Calculated properties

1. gaseous SnMe2Br2, name: dibromodimethyltin: binary-encounter-Bethe (BEB) theory on Hartree-Fock orbitals with an ωB97M-V threshold (remark: not checked against measurements) total ionization cross section at an incident electron energy of 100 eV 16.2 Å², total ionization cross section at an incident electron energy of 200 eV 12.2 Å², total ionization cross section at an incident electron energy of 500 eV 6.88 Å², total ionization cross section at an incident electron energy of 1000 eV 4.10 Å²
2. TiN (space group Fm-3m), copper on the titanium sublattice at the γ_us configuration for (110) slip by 1/2[1-10]: PBEsol on r2SCAN geometries (remark: not checked against measurements) segregation energy at the site closest to the fault plane (negative = bound) -0.814 eV